r2SCAN run on Ge (Fd-3m) with Cd on 1.56% of the Ge sites (6.8×10²⁰ cm⁻³), periodic array of neutral dopants, at the undoped r2SCAN lattice (remark: not checked against measurements) finished: theoretical Eg(strained) − Eg(unstrained) for the dopant-induced lattice strain alone = -0.023 eV
r2SCAN run on diamond (Fd-3m) with As on 0.781% of the C sites (1.4×10²¹ cm⁻³), periodic array of neutral dopants, at the undoped r2SCAN lattice (remark: not checked against measurements) finished: theoretical Eg(strained) − Eg(unstrained) for the dopant-induced lattice strain alone = -0.039 eV
r2SCAN run on Ge (Fd-3m) with V on 0.781% of the Ge sites (3.4×10²⁰ cm⁻³), periodic array of neutral dopants, at the undoped r2SCAN lattice (remark: not checked against measurements) finished: theoretical Eg(strained) − Eg(unstrained) for the dopant-induced lattice strain alone = -0.005 eV
r2SCAN run on F-43m GaSb containing 5.5×10²⁰ cm⁻³ of Al_Ga defects (3.12% of Ga sites), periodic array of neutral dopants, at the undoped r2SCAN+rVV10 lattice (remark: not checked against measurements) finished: theoretical Eg(strained) − Eg(unstrained) for the dopant-induced lattice strain alone = -0.006 eV